At the PBEsol+D3(BJ) level, hexagonal Si$_{3}$N$_{4}$ in P6$_{3}$/m (at 20 GPa, started as P63/m) shows a H − H(I$\bar{4}$3d) of 35.40 meV atom⁻¹.